Calculated properties

Tl<sub>2</sub>C<sub>15</sub>F<sub>2</sub> in P1, #1 / r²SCAN+rVV10 / B<sub>0</sub>: 103 GPa
TlCr2SbO6 in R-3 / r²SCAN+rVV10 / B<sub>0</sub>: 72 GPa
Rb<sub>2</sub>Ag<sub>7</sub> in P-3m1, #164 / r2SCAN / B<sub>0</sub>: 44 GPa
Pd<sub>2</sub>AgSn in Fm-3m, #225 / r2SCAN / B<sub>0</sub>: 144 GPa